[r2SCAN with HSE06 band edges] SrGeO3 (P-1), C_O, crystallographic site 2i, (x, y, z) = (0.31, 0.63, 0.67) (remark: further charges may be stable): unpaired electron count at charge +4 = 0.00, unpaired electron count at charge +2 = 0.00, unpaired electron count at charge +1 = 1, unpaired electron count at charge -1 = 1, unpaired electron count at charge -2 = 0.00
[r2SCAN with HSE06 band edges] Si5O25P6 (R-3), As_Si, 6c site at fractional coordinates (0, 0, 0.18), growth optimized for forming this defect: E_form (EF at midgap) = 1.34 eV